Simulation summary

W3MoSe6Te2 (Pmm2), ε_[001] = -1%, uniaxial; PBEsol; theoretical bandgap energy 0.7 eV
Ga5AlN6 (Cm); PET-OMat-S (machine-learned potential); formation energy from the elements -0.7 eV per atom
ordered Hf0.75Zr0.25O2 (P-4m2), (110)-plane biaxial strain: +0.8%; GLLB-SC; theoretical bandgap energy 7.6 eV
TiTa2NbAl12 (Pmmm), shear strain of +4.5% between the [010] and [001] directions; PET-MAD-S 1.6 (machine-learned potential); elastic strain energy 10.49 meV/atom; τ_shear 4.803 GPa
AuZr2 (I4/mmm), constrained to the CuZr2 lattice; LDA (remark: doubtful); D(E) averaged from about 0.2 eV below to about 0.2 eV above E_F 0.512 states/eV per atom
CuAl (Pm-3m); PBEsol; D(E) averaged from about 0.2 eV below to about 0.2 eV above E_F 0.321 states/eV per atom; avg. Fermi velocity v_F 8.944 10⁵ m/s
Ga2Al2P3As (Amm2); PBEsol (remark: without LO-TO splitting); highest-frequency Γ mode without LO–TO splitting 428 1/cm
Zr5Sn3Se (P63/mcm), (0001)-plane biaxial strain: -1.6%; PBEsol; atomic volume 21 Å^3/atom